{"formula": "SiF3I on the Si-terminated C49-TiSi2(021) surface (a < c < b)", "xc": "rev-vdW-DF2", "adsorption-induced change in zero-point energy [eV]": 0.02, "total net Bader charge summed over the adsorbate atoms [e]": -0.04, "adsorption-induced work function change at a coverage of one adsorbate per 1.36 nm² [eV]": 0.00, "highest unscaled harmonic adsorbate frequency ω_max [cm-1]": 945}
{"formula": "Al(CH3)2I_ads on molybdenum (321)", "xc": "rev-vdW-DF2", "remark": "some starts fell apart, so it may be short-lived", "adsorption-induced change in zero-point energy [eV]": -0.02, "total net Bader charge summed over the adsorbate atoms [e]": -0.25, "adsorption-induced work function change at a coverage of one adsorbate per 1.11 nm² [eV]": -0.27, "highest unscaled harmonic adsorbate frequency ω_max [cm-1]": 3008}